Computed values

| formula | case | theory | remark | defect level (+4/+3) above EV of a-In₂O₃ [eV] | defect level (+4/+2) above EV of a-In₂O₃ [eV] | defect level (+3/+1) above EV of a-In₂O₃ [eV] |
|---|---|---|---|---|---|---|
| iron on the indium site with added hydrogen near the interface of a-HfO₂ on a-In₂O₃ | 3.0 Å into the amorphous In2O3 from interface 1 | TASK | one site in one model; the glass itself may hold the carrier; includes a wider rearrangement of the stack; involves a charge at which the stack's own anions bond to each other; not checked against measurements | 0.67 | 0.71 | 0.75 |